interstitial Ir in amorphous AlN, average of the lowest-energy sites of the cells | DD-PBE0 on r²SCAN geometries (remark: not checked against measurements; a learned potential made the glass; charge or spin leaves the guest in some cells) | (3+/2+) charge transition level above the VBM: 0.72 eV | (2+/+) charge transition level above the VBM: 1.07 eV